Computed values

Compound  Symmetry  Method  Result
In2GaAlN4  P3m1  GFN1-xTB (tight binding)  volume 15.0 Å3/atom
HfNbN2  P-6m2  MACE-MPA-0 (machine-learned potential)  elastic stiffness coefficient c44 97.99 GPa; VRH Poisson's ratio 0.287; speed of sound (longitudinal, polycrystalline) 6.759 km/s; S-wave velocity of the polycrystalline material 3.694 km/s; Debye temperature (elastic) 545.6 K